amorphous Al2O3 on amorphous In3GaZn2O8, O atom (bonded to 1 Zn at 1.90 Å and 2 In at 1.99 to 2.08 Å; 2.9 Å from the defect's centre; 1.5 Å into the amorphous In3GaZn2O8 from the interface) at an O vacancy with added 2 H (charge +4; 2.3 Å into the amorphous In3GaZn2O8 from the interface) in a stack; HSE06 ΔSCF (remark: atoms' shifts narrowly missed their lab check; one small model of the interface; includes a wider rearrangement of the stack; an unsure alignment; the passivant doesn't stay bonded at the defect; the defect has rebonded away from its first site); EB(O 1s, with defect) − EB(O 1s, same atom without defect): 0.48 eV
2H-MoS2 (P6_3/mmc), (Ti_Mo–O_S) defect complex, 2H polytype, at the measured lattice, charge -2, atom: O with 1 Ti at 2.02 Å and 2 Mo at 2.06 Å, part of the defect; PBEsol ΔSCF on r2SCAN geometries (remark: such values missed their lab check); ΔEB(O 1s) relative to O_S (q = 0): -1.25 eV
a-HfO2 on a-Al2O3, O atom (bonded to 3 Hf at 2.08 to 2.27 Å; 2.4 Å from the defect's centre; 4.4 Å into the amorphous HfO2 from the interface) at an O vacancy (charge +2; 5.1 Å into the amorphous HfO2 from the interface) in a stack; PBEsol ΔSCF on HSE06 geometries (remark: atoms' shifts narrowly missed their lab check; one small model of the interface; includes a wider rearrangement of the stack); ΔBE(O 1s) vs. the interior mean of defect-free amorphous HfO2: 0.29 eV; O 1s core-level shift in the initial-state approximation, relative to the average for atoms inside the amorphous HfO2 in the absence of the defect: 0.41 eV; O 1s final-state shift, referenced to the mean peak position in the interior of the pristine amorphous HfO2: -0.12 eV
a-InGaZnO (In:Ga:Zn = 1:4:1), O atom (neighbours Ga at 1.86 Å (which has 4 O), Ga at 1.94 Å (4 O), Zn at 2.07 Å (5 O), In at 2.35 Å (6 O); 3.4 Å from the defect) at an O vacancy holding one H (charge -1; as H on metal; the missing O was bonded to 1 In and 2 Ga; nearest metals In at 1.8 Å, Ga at 1.8 Å, Ga at 2.4 Å, Ga at 3.2 Å and Ga at 3.3 Å); HSE06 ΔSCF on r2SCAN geometries (remark: not checked against measurements; a learned potential made the glass; metals trap two of the electrons, and in HSE06 such forms are almost never as stable as charge +1; without the cell's charged background, about 0.2 eV higher per unit of positive charge); oxygen 1s core-level binding energy minus its mean value in the film without defects: -0.05 eV